DFT results

HSE06 hybrid DFT run on regular Si-Si bond with added 2 F near the interface of SiO2 on relaxed Si0.25Ge0.75(001), in the Si0.25Ge0.75, 0.7 Å away from interface 2 (remark: one site in one model; not checked against measurements) finished: energy change upon passivation, with atoms supplied by or released as F2 molecules and the Fermi energy at the center of the Si0.25Ge0.75 bandgap (negative when exothermic) = -7.61 eV, passivation reaction energy (negative if exothermic) from 2 HF, releasing H2 (Fermi level at mid-gap of Si0.25Ge0.75) = -1.80 eV